Compound	Symmetry	Functional	Remark	Result	expt.
trigonal BaSb2O6	P-31m	r²SCAN	-	pressure derivative of the band gap 49.6 meV/GPa; calculated band-gap deformation potential dE_g/d ln V -4.36 eV; calculated change in the smallest direct energy gap per unit volumetric strain -3.79 eV; B 88.0 GPa	-
tetragonal Gd2MoO6 (gadolinium molybdenum oxide)	I41/acd	r²SCAN	-	pressure derivative of the band gap -49.4 meV/GPa; calculated band-gap deformation potential dE_g/d ln V 5.87 eV; calculated change in the smallest direct energy gap per unit volumetric strain 5.89 eV; logarithmic derivative of the magnetic moment with respect to volume 0.02; B 119 GPa	-
LaYTi2O6	Pmc21	r2SCAN+U	-	pressure derivative of the band gap -13.3 meV/GPa; calculated band-gap deformation potential dE_g/d ln V 2.35 eV; calculated change in the smallest direct energy gap per unit volumetric strain 2.53 eV; logarithmic derivative of the magnetic moment with respect to volume 0.25; B 177 GPa	-
NaHf2VF11	C2/m	r2SCAN+U	-	pressure derivative of the band gap -52.0 meV/GPa; calculated band-gap deformation potential dE_g/d ln V 3.89 eV; calculated change in the smallest direct energy gap per unit volumetric strain 3.84 eV; logarithmic derivative of the magnetic moment with respect to volume 0.04; B 74.9 GPa	-
monoclinic Pr(SO4)(OH)	P21/c	r²SCAN	4f levels left out	pressure derivative of the band gap 11.9 meV/GPa; calculated band-gap deformation potential dE_g/d ln V -1.02 eV; B 85.5 GPa	-
orthorhombic In2MoSbO8	Cmmm	r2SCAN+U	-	pressure derivative of the band gap 6.1 meV/GPa; calculated band-gap deformation potential dE_g/d ln V -1.17 eV; calculated change in the smallest direct energy gap per unit volumetric strain -1.11 eV; logarithmic derivative of the magnetic moment with respect to volume 0.43; B 191 GPa	-
monoclinic LaSc3Te6 (lanthanum scandium telluride)	P21/m	r2SCAN+rVV10	-	pressure derivative of the band gap -27.1 meV/GPa; calculated band-gap deformation potential dE_g/d ln V 1.46 eV; calculated change in the smallest direct energy gap per unit volumetric strain 1.29 eV; B 53.9 GPa	-
monoclinic AgSeF5	Cc	r²SCAN	-	pressure derivative of the band gap 180 meV/GPa; calculated band-gap deformation potential dE_g/d ln V -2.69 eV; calculated change in the smallest direct energy gap per unit volumetric strain -2.69 eV; B 15.0 GPa	-
triclinic MnNb3(PO4)6	P1	r2SCAN+U	-	pressure derivative of the band gap -7.4 meV/GPa; calculated band-gap deformation potential dE_g/d ln V 0.46 eV; calculated change in the smallest direct energy gap per unit volumetric strain 0.38 eV; logarithmic derivative of the magnetic moment with respect to volume 0.00; B 61.8 GPa	-
trigonal Ba3Mg2Cu2Sb4 (barium magnesium copper antimonide)	P-3m1	r2SCAN+rVV10	-	pressure derivative of the band gap -14.7 meV/GPa; calculated band-gap deformation potential dE_g/d ln V 0.67 eV; calculated change in the smallest direct energy gap per unit volumetric strain 0.28 eV; B 45.9 GPa	-
Sr3Al2ZrO8	P-3m1	r²SCAN	-	pressure derivative of the band gap 28.7 meV/GPa; calculated band-gap deformation potential dE_g/d ln V -3.27 eV; calculated change in the smallest direct energy gap per unit volumetric strain -3.01 eV; B 114 GPa	-
triclinic BaNiP2O7	P-1	r2SCAN+U	-	pressure derivative of the band gap 10.9 meV/GPa; calculated band-gap deformation potential dE_g/d ln V -0.60 eV; calculated change in the smallest direct energy gap per unit volumetric strain -0.78 eV; logarithmic derivative of the magnetic moment with respect to volume 0.01; B 55.4 GPa	-
orthorhombic TbMnO3	-	r2SCAN+U	4f levels left out; 4f moments left out	pressure derivative of the band gap -29.4 meV/GPa; calculated band-gap deformation potential dE_g/d ln V 5.06 eV; calculated change in the smallest direct energy gap per unit volumetric strain 5.06 eV; logarithmic derivative of the magnetic moment with respect to volume 0.16; B 172 GPa	bulk modulus 188 GPa (orthorhombic distorted perovskite, powder, 298 K, Birch-Murnaghan fit, synchrotron high-pressure XRD)
monoclinic La4N2S3	C2/m	r2SCAN+rVV10	-	pressure derivative of the band gap -40.4 meV/GPa; calculated band-gap deformation potential dE_g/d ln V 2.08 eV; calculated change in the smallest direct energy gap per unit volumetric strain 2.32 eV; B 51.6 GPa	-
Sn2SiS4	P21/c	r2SCAN+rVV10	-	pressure derivative of the band gap -281 meV/GPa; calculated band-gap deformation potential dE_g/d ln V 4.69 eV; calculated change in the smallest direct energy gap per unit volumetric strain 4.07 eV; B 16.7 GPa	-
Ag5(PO4)Se	P4/nmm	r²SCAN	-	pressure derivative of the band gap -8.0 meV/GPa; calculated band-gap deformation potential dE_g/d ln V 0.55 eV; calculated change in the smallest direct energy gap per unit volumetric strain -0.41 eV; B 69.7 GPa	-
monoclinic Bi2InO4F	C2/m	r²SCAN	-	pressure derivative of the band gap -2.3 meV/GPa; calculated band-gap deformation potential dE_g/d ln V 0.22 eV; calculated change in the smallest direct energy gap per unit volumetric strain 0.16 eV; B 93.1 GPa	-
orthorhombic Cs2Mg3SiAs4	C222	r2SCAN+rVV10	-	pressure derivative of the band gap 56.7 meV/GPa; calculated band-gap deformation potential dE_g/d ln V -1.54 eV; calculated change in the smallest direct energy gap per unit volumetric strain -1.79 eV; B 27.1 GPa	-
C3H10CaCl2N2O4	P-1	r2SCAN+rVV10	-	pressure derivative of the band gap 20.0 meV/GPa; calculated band-gap deformation potential dE_g/d ln V -0.36 eV; calculated change in the smallest direct energy gap per unit volumetric strain -0.67 eV; B 18.2 GPa	-
cubic TaMnFeGe (tantalum manganese iron germanide)	F-43m	r²SCAN	-	pressure derivative of the band gap -4.1 meV/GPa; calculated band-gap deformation potential dE_g/d ln V 1.04 eV; calculated change in the smallest direct energy gap per unit volumetric strain -0.73 eV; B 252 GPa	-
C20H16Br2	P-1	r2SCAN+rVV10	-	pressure derivative of the band gap -140 meV/GPa; calculated band-gap deformation potential dE_g/d ln V 1.58 eV; calculated change in the smallest direct energy gap per unit volumetric strain 1.06 eV; B 11.3 GPa	-
monoclinic Rb2W2O7 (rubidium tungsten oxide)	P21/c	r²SCAN	-	pressure derivative of the band gap -31.6 meV/GPa; calculated band-gap deformation potential dE_g/d ln V 1.51 eV; calculated change in the smallest direct energy gap per unit volumetric strain 1.17 eV; B 47.9 GPa	-
orthorhombic Ba2TbInSe5 (barium terbium indium selenide)	Cmc21	r2SCAN+rVV10	4f levels left out	pressure derivative of the band gap -16.7 meV/GPa; calculated band-gap deformation potential dE_g/d ln V 0.67 eV; calculated change in the smallest direct energy gap per unit volumetric strain 0.67 eV; B 39.9 GPa	-
rhombohedral SrTi(BO3)2	R-3	r²SCAN	-	pressure derivative of the band gap 25.6 meV/GPa; calculated band-gap deformation potential dE_g/d ln V -2.76 eV; calculated change in the smallest direct energy gap per unit volumetric strain -2.37 eV; B 108 GPa	-
double perovskite Ba2InTaO6	-	r²SCAN	-	pressure derivative of the band gap 23.3 meV/GPa; calculated band-gap deformation potential dE_g/d ln V -3.72 eV; B 160 GPa	-
orthorhombic BaCaMnS3 (barium calcium manganese sulfide)	Cmcm	r2SCAN+rVV10	-	pressure derivative of the band gap -35.3 meV/GPa; calculated band-gap deformation potential dE_g/d ln V 1.51 eV; calculated change in the smallest direct energy gap per unit volumetric strain 1.51 eV; logarithmic derivative of the magnetic moment with respect to volume 0.08; B 42.8 GPa	-
rhombohedral Sc2S3 (scandium sulfide)	R-3c	r²SCAN	-	pressure derivative of the band gap -11.8 meV/GPa; calculated band-gap deformation potential dE_g/d ln V 1.04 eV; calculated change in the smallest direct energy gap per unit volumetric strain 0.88 eV; B 87.9 GPa	-
shirokshinite (KNaMg2Si4O10F2)	-	r²SCAN	-	pressure derivative of the band gap 89.1 meV/GPa; calculated band-gap deformation potential dE_g/d ln V -5.02 eV; calculated change in the smallest direct energy gap per unit volumetric strain -5.02 eV; B 56.4 GPa	-
rhombohedral Y2AgBiO6 (yttrium silver bismuth oxide)	R3	r²SCAN	-	pressure derivative of the band gap -22.0 meV/GPa; calculated band-gap deformation potential dE_g/d ln V 2.06 eV; calculated change in the smallest direct energy gap per unit volumetric strain 2.92 eV; B 93.7 GPa	-
monoclinic CoSbAs	P21/c	r²SCAN	-	pressure derivative of the band gap 6.1 meV/GPa; calculated band-gap deformation potential dE_g/d ln V -0.75 eV; calculated change in the smallest direct energy gap per unit volumetric strain -0.03 eV; B 123 GPa	-
ZnPdF6	R-3	r²SCAN	-	pressure derivative of the band gap 41.9 meV/GPa; calculated band-gap deformation potential dE_g/d ln V -1.60 eV; calculated change in the smallest direct energy gap per unit volumetric strain -1.60 eV; B 38.3 GPa	-
monoclinic C12H8FeN4S2	C2/c	r2SCAN+rVV10	-	pressure derivative of the band gap -72.8 meV/GPa; calculated band-gap deformation potential dE_g/d ln V 0.92 eV; calculated change in the smallest direct energy gap per unit volumetric strain 0.46 eV; B 12.6 GPa	-